Computed values

RuCu (#141) by PET-OMat-S (machine-learned potential) -> Voigt–Reuss–Hill shear modulus 59.58 GPa, Hill Young's modulus E$_H$ 162.8 GPa, c$_{11}$ 253.6 GPa, c$_{12}$ 175.0 GPa, c$_{13}$ 172.9 GPa, c$_{33}$ 286.1 GPa
CaAl$_2$TiO$_6$ (#148) by rigid-ion Morse (force field) -> Voigt–Reuss–Hill shear modulus 62.12 GPa, Hill Young's modulus E$_H$ 160.6 GPa, c$_{11}$ 317.9 GPa, c$_{12}$ 129.4 GPa, c$_{13}$ 70.23 GPa, c$_{33}$ 129.4 GPa
Ti2InAlC (P4/mmm) by PET-OMAD-S (machine-learned potential) -> Voigt–Reuss–Hill shear modulus 73.96 GPa, Hill Young's modulus E$_H$ 188.7 GPa, c$_{11}$ 288.3 GPa, c$_{12}$ 65.40 GPa, c$_{13}$ 79.68 GPa, c$_{33}$ 237.2 GPa
Ga$_3$AlSbN$_3$ (#6) by MACE-MPA-0 (machine-learned potential) -> Voigt–Reuss–Hill shear modulus 27.42 GPa, Hill Young's modulus E$_H$ 70.75 GPa, Voigt-Reuss-Hill Poisson ratio ν$_{VRH}$ 0.290, longitudinal sound speed in the polycrystalline material 4.238 km s⁻¹, polycrystalline shear wave velocity 2.305 km s⁻¹, Debye temperature Θ$_D$ from the average sound velocity 303.3 K
AuSbO4 (C2/c) by PET-OMAD-S (machine-learned potential) -> Voigt–Reuss–Hill shear modulus 26.27 GPa, Hill Young's modulus E$_H$ 65.84 GPa, Voigt-Reuss-Hill Poisson ratio ν$_{VRH}$ 0.253, longitudinal sound speed in the polycrystalline material 3.526 km s⁻¹, polycrystalline shear wave velocity 2.026 km s⁻¹, Debye temperature Θ$_D$ from the average sound velocity 262.9 K
GaAlSb$_2$ (#11) by GGA-PBEsol -> Voigt–Reuss–Hill shear modulus 26.44 GPa, Hill Young's modulus E$_H$ 67.48 GPa, Voigt-Reuss-Hill Poisson ratio ν$_{VRH}$ 0.276, empirically estimated Vickers hardness 3.992 GPa, longitudinal sound speed in the polycrystalline material 4.205 km s⁻¹, polycrystalline shear wave velocity 2.339 km s⁻¹; vs experiment: Al0.5Ga0.5Sb (alloy, F-43m): Knoop hardness 335 kgf/mm² (polycrystal)
Co$_4$HfTaSi$_4$ (#65) by MACE-MPA-0 (machine-learned potential) -> Voigt–Reuss–Hill shear modulus 105.5 GPa, Hill Young's modulus E$_H$ 270.2 GPa, Voigt-Reuss-Hill Poisson ratio ν$_{VRH}$ 0.280, longitudinal sound speed in the polycrystalline material 6.178 km s⁻¹, polycrystalline shear wave velocity 3.414 km s⁻¹, Debye temperature Θ$_D$ from the average sound velocity 481.9 K
Ta3Pd (Pm-3n) by EAM (force field) -> Voigt–Reuss–Hill shear modulus 48.31 GPa, Hill Young's modulus E$_H$ 132.9 GPa, c$_{11}$ 301.4 GPa, c$_{12}$ 116.7 GPa, c$_{44}$ 30.34 GPa, Voigt-Reuss-Hill Poisson ratio ν$_{VRH}$ 0.376
Sc$_2$GaN$_3$ (#71) by GGA-PBEsol -> Voigt–Reuss–Hill shear modulus 127.1 GPa, Hill Young's modulus E$_H$ 317.8 GPa, Voigt-Reuss-Hill Poisson ratio ν$_{VRH}$ 0.251, longitudinal sound speed in the polycrystalline material 8.549 km s⁻¹, polycrystalline shear wave velocity 4.931 km s⁻¹
ScCuMnGe$_2$ (#119) by HSE06 (remark: doubtful) -> Voigt–Reuss–Hill shear modulus 42.41 GPa, Hill Young's modulus E$_H$ 110.6 GPa, c$_{11}$ 150.9 GPa, c$_{12}$ 59.58 GPa, c$_{13}$ 64.10 GPa, c$_{33}$ 173.2 GPa
Mg$_2$Sc$_2$Cu$_3$ (#166) by PET-MAD-S 1.6 (machine-learned potential) -> Voigt–Reuss–Hill shear modulus 29.43 GPa, Hill Young's modulus E$_H$ 76.03 GPa, c$_{11}$ 108.8 GPa, c$_{12}$ 68.14 GPa, c$_{13}$ 19.18 GPa, c$_{33}$ 121.1 GPa
Mg$_2$In (#139) by PET-MAD-S 1.6 (machine-learned potential) -> Voigt–Reuss–Hill shear modulus 18.56 GPa, Hill Young's modulus E$_H$ 48.73 GPa, c$_{11}$ 73.97 GPa, c$_{12}$ 24.43 GPa, c$_{13}$ 32.26 GPa, c$_{33}$ 64.76 GPa
WMoRu$_3$Ag$_3$ (#38) by PET-OMAD-S (machine-learned potential) -> Voigt–Reuss–Hill shear modulus 85.61 GPa, Hill Young's modulus E$_H$ 224.4 GPa, Voigt-Reuss-Hill Poisson ratio ν$_{VRH}$ 0.311, longitudinal sound speed in the polycrystalline material 4.977 km s⁻¹, polycrystalline shear wave velocity 2.608 km s⁻¹, Debye temperature Θ$_D$ from the average sound velocity 352.6 K
NaCdP (#194) by GGA-PBEsol -> Voigt–Reuss–Hill shear modulus 19.82 GPa, Hill Young's modulus E$_H$ 50.23 GPa, c$_{11}$ 115.9 GPa, c$_{12}$ 61.70 GPa, c$_{13}$ 16.08 GPa
Al$_6$N$_2$P$_3$As (#156) by GGA-PBEsol -> Voigt–Reuss–Hill shear modulus 42.47 GPa, Hill Young's modulus E$_H$ 111.4 GPa, c$_{11}$ 149.0 GPa, c$_{12}$ 71.66 GPa, c$_{13}$ 61.23 GPa, c$_{33}$ 207.0 GPa
MgHg$_2$Cd$_3$S$_3$Te$_3$ (#157) by LDA -> Voigt–Reuss–Hill shear modulus 14.44 GPa, Hill Young's modulus E$_H$ 39.66 GPa, highest Γ-point phonon frequency of the simulation cell 370.2 cm-1, ΔH$_{mix}$ relative to MgCdSTe (P3m1) and HgCdSTe (P3m1) -0.202 meV atom⁻¹, Voigt-Reuss-Hill Poisson ratio ν$_{VRH}$ 0.373, longitudinal sound speed in the polycrystalline material 3.415 km s⁻¹